Computed values

[HSE06 hybrid DFT] cubic TiSrO3 in Pm-3m, No. 221, Cu_Ti center (remark: this charge state isn't settled): dNN(Cu–O) at q = -2 = 1.98 Å, Cu dopant offset from the lattice site at q = -2 = 0.00 Å, dNN(Cu–O) at q = -3 = 2.07 Å, Cu dopant offset from the lattice site at q = -3 = 0.06 Å
[LDA on r2SCAN geometries] Y in P63/mmc, No. 194, slip by 1/3[1-100] on the (0001) plane (remark: not checked against measurements): unstable stacking-fault energy, relaxed only along the normal = 144 mJ/m², generalised stacking fault energy at complete slip, with relaxation restricted to the normal direction = 27.2 mJ/m²
[rev-vdW-DF2] NO adsorbed on bare Cu(111), coverage 1.14 per nm², intact: d_min(N_ads-Cu_surf) = 1.99 Å
[PBE0-D3(BJ)] gaseous TeMe(NMe2): permanent electric dipole moment = 1.53 D, HOMO eigenvalue = -5.84 eV, calculated E_gap (HOMO-LUMO) = 5.13 eV, ZPE = 310.4 kJ mol⁻¹, entropy at 298 K and standard pressure = 370 J/(mol K), strongest infrared absorption peak, harmonic wavenumber = 2964 cm⁻¹
[RPBE//rev-vdW-DF2] reaction Ru(EtCp)* → Ru(cyclo[C(CH2CH3)CCHCHCH])* + H* on Ru(10-15) (remark: the barrier may be far too high, as the path may not begin at the reactant's lowest pose): transition-state energy relative to the adsorbed reactant = 0.91 eV
[G₀W₀@r2SCAN + r2SCAN relaxation energies] diamond-cubic Ge in Fd-3m, No. 227, Ag_Ge center (remark: an unsure finite-size correction; spin-orbit coupling matters here, and is left out; less sure for a partly filled d or f shell; a charge may not be stable; not converged with the cell's size; not checked against measurements): (2-/-) charge transition level above the VBM = 0.72 eV [experiment: Ge (Fd-3m): defect level below the conduction band 0.27 eV (for Ag, acceptor, -/2-, substitutional, DLTS)]
[PBEsol + transition-state theory with r2SCAN vibrations] Al adatom on Al/Ni-terminated D513 Ni2Al3(11-20), bulk-terminated surface (remark: the same calculation in r2SCAN missed its lab check on pure metals' adatoms; its lowest form is Al on Ni's site plus Ni adatom; this ideal face wouldn't be stable in equilibrium): log10 of the defect diffusion coefficient along [001] in cm²/s at 300 °C = -6.4
[LAK on r2SCAN geometries] amorphous In-Ga-O with In:Ga = 1:5, O atom (neighbours Ga at 1.89 Å (which has 4 O), Ga at 2.02 Å (4 O), Ga at 2.10 Å (6 O), In at 2.26 Å (5 O); 2.62 Å from the defect) at an O vacancy (charge +1; the missing O was bonded to 1 In and 2 Ga; nearest metals Ga at 1.9 Å, In at 2.2 Å, Ga at 2.4 Å, Ga at 3.4 Å and Ga at 3.7 Å) (remark: a learned potential made the glass; this form is never the stable one in HSE06): local s spin magnetization inside the PAW sphere = 0.012 electrons, p component of the local spin magnetization in the PAW sphere = 0.079 electrons
[rev-vdW-DF2//r2SCAN+rVV10] OH-covered Cu2O(100) (5.6 bridging OH per nm²), a model for native Cu oxide, reaction Ru(EtCp)2 → C14H17Ru* + H* (by C-H scission, and then H2O leaves to the gas, taking the surface's OH with it; Ru(EtCp)2 = bis(ethylcyclopentadienyl)ruthenium), 1.43 nm² surface unit cell (remark: not checked against measurements): reaction energy to the adsorbed products relative to the separated reactants (annealed surface) = -0.74 eV, annealed-surface reaction energy, separated reactants to separated products = -0.30 eV, desorption energy of the gaseous by-product = 0.44 eV
[HSE06 hybrid DFT] ferroelectric TaLiO3 in R3c, No. 161, Sb_Li center (remark: this charge state isn't settled): dNN(Sb–O) at q = +4 = 1.95 Å, Sb dopant offset from the lattice site at q = +4 = 0.17 Å, dNN(Sb–O) at q = +2 = 2.21 Å, Sb dopant offset from the lattice site at q = +2 = 0.11 Å
[r2SCAN on r2SCAN+rVV10 geometries] uncovered, distorted (100) face of TaN in its cubic phase, surface Ta atom (bonded to 5 N, and to O of the adsorbate; 0.1 Å below the adsorbate-free surface's top heavy atom; Ta-N 1.96 to 2.72 Å, Ta-adsorbate O 1.92 Å) beside reacted O3 (split into 3 × O (on Ta)), 0.65 nm⁻² coverage (remark: the thin slab distorts; the surface is metastable, as it has a lower form; other products may be lower): initial-state Bader charge of Ta (no core hole) = 2.30 e, q_Bader(Ta) with the core hole (hole charge included) = 1.87 e
[HSE06 hybrid DFT] wurtzite ZnO in P63mc, As on O's site, in its lowest form at each charge (remark: not checked against measurements): E_f(strained) − E_f(unstrained) for q = +1 at EF = E_VBM, hydrostatic ΔV/V0 = -1.5% = 246 meV, E_f(strained) − E_f(unstrained) for q = +1 at EF = E_VBM, hydrostatic ΔV/V0 = +1.5% = -240 meV, strain-induced shift in formation energy under +2% in-plane biaxial strain on (001), q = +1, EF = E_VBM = -439 meV, change in defect formation energy at -1% strain under uniaxial stress along [100] for charge state +1, most favorable orientation, Fermi level at the VBM = 49 meV, change in defect formation energy at +1% strain under uniaxial stress along [100] for charge state +1, most favorable orientation, Fermi level at the VBM = -69 meV
[transition-state theory on rev-vdW-DF2//r2SCAN+rVV10] clean silicon (001) 2×1 surface under an equibiaxial in-plane strain of +3.0%, reaction AsH3(g) → AsH2* + H* (dissociative adsorption) at the two atoms of one dimer (bare Si and bare Si), surface cell area 2.51 nm² (remark: r2SCAN+rVV10 missed its lab check on barriers): common logarithm of the barrier-crossing frequency per free site, in s⁻¹, from the gas at 1 Torr and 400 °C = 4.6, common logarithm of the barrier-crossing frequency per free site, in s⁻¹, from the gas at 1 Torr and 600 °C = 4.1, common logarithm of the barrier-crossing frequency per free site, in s⁻¹, from the gas at 1 Torr and 800 °C = 3.9, common logarithm of the barrier-crossing frequency per free site, in s⁻¹, from the gas at 1 Torr and 1000 °C = 3.8, log10 of the rate constant in s⁻¹ from the adsorbed state at 400 °C = 9.4, log10 of the rate constant in s⁻¹ from the adsorbed state at 600 °C = 10.1
[r2SCAN+rVV10//rev-vdW-DF2] Al(CH3)2ClF(a) → Al(CH3)2Cl(a) + F(a) on the Al-terminated (110) face of Al3Ta (remark: this method puts whole depositions too far uphill): ΔEr (each adsorbed species calculated separately) = 0.17 eV
[r2SCAN ΔSCF on HSE06 geometries] Al2O3 on (0001)-oriented SiC (4H polytype), mean line of the regular Al atoms inside the amorphous Al2O3 in a stack (remark: one small model of the interface): Al 2p BE (vs. 4H-SiC VBM, calibrated to one measured line) = 74.46 eV
[r2SCAN+rVV10] TaF5 adsorbed on fluorinated monoclinic HfO2(-111), with 18.3 F per nm², coverage 0.76 per nm², intact (remark: not checked against measurements; counts from the monomer, though the vapour can be largely dimers; the surface is metastable, as it has a lower form; a bond of the surface opens): adsorption energy (negative if bound) = -1.56 eV